DFT results

With PET-OMat-S (machine-learned potential), we obtain for Pd4InSn2Sb (Pmm2) a shear modulus (Hill average) of 21.12 GPa, a Young's modulus (Hill average) of 58.90 GPa, a Poisson's ratio (Hill average) of 0.395, a longitudinal speed of sound in a polycrystal of 3.555 km/s, a transverse speed of sound in a polycrystal of 1.484 km/s and an elastic Debye temperature of 185.8 K.
Calculations on Zr2V2C3N (R-3m) (on the lattice of Ti2V2C3N) with PBEsol+DMFT yield a largest lasting moment of a d shell in the paramagnet of 0.142 μB, a largest instantaneous moment of a d shell of 1.716 μB and a mass enhancement of the quasiparticles of 1.123.
With rVV10, we obtain for C₈H₄I₂O₂ (C2/c) a calculated band gap of 3.07 eV.
Calculations on Mo₃Ti₂ (R3̄m) (on the lattice of V2Mo3) with DFT-HSE06 yield a density of states within about 0.2 eV of the Fermi level of 0.653 states/eV per atom.
With DFT-PBEsol, we obtain for Al₉CoRuW (R3) a calculated band gap of 0.00 eV.
With MS2, we obtain for AlIn₃N₃Sb (P3m1) a density of states within about 0.2 eV of the Fermi level of 0.184 states/eV per atom.
With r2SCAN+D3(BJ), we obtain for C₆H₃F₅O₃Se (P1̄) (at 1.5 GPa) a lowest optical phonon at the zone centre (negative if imaginary) of 19.84 cm⁻¹.
Calculations on BaRuO3 (P21/m) (on the lattice of SrRuO3) with HSEsol yield a calculated band gap of 1.48 eV.
Calculations on As₃Ga₄In₃P₄ (R3m) (-4.5% biaxial strain in the (0001) plane, other dimensions held) with DFT-PBEsol yield an energy relative to the unstrained cell of 55.74 meV/atom and a mean in-plane stress, positive in tension of -9.209 GPa.
With r2SCANh, we obtain for ordered PbZnS₁.₇₅Se₀.₂₅ (P3m1) (remark: doubtful: so small a gap may close between the k-points) a calculated band gap of 0.06 eV.
With DFT-HSE06, we obtain for AsBi₂O₈V (I4̄) an onset of strong absorption (10 per μm) of 3.765 eV, a reflectance at 589 nm of 16.72 %, a refractive index at 589 nm of 2.383, an extinction coefficient at 589 nm of 0.000, a refractive index at 193 nm of 2.600 and an extinction coefficient at 193 nm of 1.242.
With DFT-r2SCAN, we obtain for Cs₃NbO₂S₂ (Imm2) an energy of formation of -1.95 eV/atom.
With DFT-PBEsol, we obtain for LiNbO3-type O₃SnZn (R3c) (+3.6% uniaxial strain along [1-100]) a volume of 11.4 Å³/atom.
Calculations on Cr₃N₆NbTi₂ (P3m1) with TASK yield a net moment of 0.64 μB/atom.
With optB88-vdW, we obtain for STi₂Zr (Cmcm) a density of states within about 0.2 eV of the Fermi level of 0.717 states/eV per atom.
Calculations on CPSc₃ (Cmcm) with HSE12 yield a density of states within about 0.2 eV of the Fermi level of 0.406 states/eV per atom.